Computed values

Within SevenNet-l3i5 (machine-learned potential), AgCuF2 (P4/mmm) is found to have a second-order elastic constant C11 of 61.02 GPa, a second-order elastic constant C12 of 63.93 GPa, a second-order elastic constant C13 of 49.80 GPa, a second-order elastic constant C33 of 58.52 GPa and a second-order elastic constant C44 of -1.11 GPa.